At the r²SCAN+rVV10 level, H2O adsorbed on a full inhibitor layer of 1-octanethiol (bound by OctSH + OH* → C8H17S* + H2O; 4.2 per nm²) on non-crystalline HfO₂ with 6.7 surface OH groups per square nanometer (A = 1.19 nm² per cell) (remark: one patch of a glass that a learned potential made) shows an adsorption-induced change in cell dipole moment, positive with the positive end outward of 0.01 e Å, a zero-point energy correction to the adsorption energy of 0.11 eV and a harmonic ΔS of adsorption at 250 °C and 1 bar of -156 J/(mol K).
At the r²SCAN+rVV10 level, bis(ethylbenzene)molybdenum adsorbed on dehydrated amorphous SiO₂ with 1.4 free OH groups per nm² and strained, exposed Si atoms (A = 1.45 nm² per cell) (remark: one patch of a glass that a learned potential made; the slab has a lower form) shows an adsorption-induced change in cell dipole moment, positive with the positive end outward of 0.91 e Å, a zero-point energy correction to the adsorption energy of 0.10 eV and a harmonic ΔS of adsorption at 250 °C and 1 bar of -212 J/(mol K).